Calculated properties

| crystal | case | method | Wiberg bond order from In to the ligand's O on N | bond order between indium and coordinated OH⁻ from Wiberg analysis | WBI_min(In–OH2) | largest In–O(water) Wiberg bond index |
|---|---|---|---|---|---|---|
| aqueous [In(NH2OH)(OH)(H2O)4]²⁺ | octahedral, singlet, ligand bound by 1 O on N, protonated at amine N; ligand, in any protonation state: hydroxylamine | ωB97M-V/SMD//B3LYP-D4 with no outer waters | 0.42 | 0.54 | 0.28 | 0.30 |